Simulation summary

* Hf2TaAu (P4/mmm), Mn substituting for Ta, 1 in 8: PBEsol substitution energy -0.07 eV
* ZrCo3B2 (R-3m, rhombohedral), Ta_Zr center (site 1 of 2), 1/6 substitution: PET-MAD-S 1.6 (machine-learned potential) substitution energy 0.53 eV